Calculated properties

Tl3In2I5 [C2/m], neutral I interstitial, 30-atom cell | HSE06 | calculated largest energy gap near the Fermi level 2.286 eV | calculated energy of the lowest unoccupied state relative to the highest occupied state 0.000 eV
La2Pt3AgSi4 [P-4m2], neutral Si-site vacancy (site 1 of 3), supercell size: 40 atoms, reference: pure elements | MACE-MPA-0 (machine-learned potential) | formation energy 1.56 eV
Ag2H2F5 [Immm], (100) surface, 3.5 Å film | HSE06 | calculated bandgap energy 0.00 eV
CaZrV2O8 [I-4m2] | r²SCAN | unit-cell edge length a 7.022 angstrom | cell parameter along the c axis 6.156 angstrom | mass per unit volume 3.952 g/cm3 | average nearest-neighbor distance ⟨dNN⟩ 1.800 angstrom | average distance between V and its 4 nearest neighbours 1.712 angstrom
CsAuH3 [I4/mmm] | PBEsol (remark: without LO-TO splitting) | ω_max(Γ) 1927 1/cm
HgCdSeTe [R3m] | PBEsol | unit-cell edge length a 4.472 angstrom | cell parameter along the c axis 21.84 angstrom
LaZnPO [P4/nmm] | HSE06 | calculated minimum vertical band gap 1.478 eV; vs measured: band gap 1.5 eV (approximate)
Pt5Ni4 [I4/mmm] | PET-OMat-S (machine-learned potential) | volume 13.7 Å³ per atom
Sr3Al2SnGe [Imm2], neutral antisite Ge on the Al sublattice (next to 1 Al and 2 Ge), supercell size: 35 atoms | r²SCAN | electronic DOS in a window of about ±0.4 eV centered on the Fermi energy 0.305 states/eV per atom
In8MgSe7 [Cm], middle dopant pair | r2SCAN+rVV10 | shortest Mg–Mg distance 3.980 angstrom
Hf3Cu [P4/mmm], Zr substituting for Hf (13-fold site), 1 in 24 | HSEsol | electronic DOS in a window of about ±0.4 eV centered on the Fermi energy 0.678 states/eV per atom
iron(II) tantalate (FeTa2O6) [C2/m], neutral Ta-site vacancy, supercell size: 36 atoms, reference: pure elements | vdW-DF-cx (remark: doubtful: it includes the strain energy of another functional's geometry) | formation energy 7.35 eV
HfZrS2Se2 [P3m1], substitutional Te on the Se site (site 4 of 4), on 1 of 16 sublattice sites | r2SCAN+D3(BJ) | calculated largest energy gap near the Fermi level 0.535 eV | calculated energy of the lowest unoccupied state relative to the highest occupied state 0.535 eV
In7GaP2As6 [Pmm2], neutral As-site vacancy (site 3 of 4), supercell size: 32 atoms | r²SCAN | average displacement of first-nearest-neighbor atoms away from the defect site -0.160 angstrom | displacement d_max of the most displaced host atom 0.655 angstrom
scheelite-type scandium vanadate [I41/a], substitutional Ni on the Sc site, on 1 of 10 sublattice sites | r2SCAN+rVV10 | substitution energy 9.40 eV
B2 CoGa [Pm-3m], substitutional Cd on the Ga site, on 1 of 16 sublattice sites | PET-OMat-S (machine-learned potential) | substitution energy 1.44 eV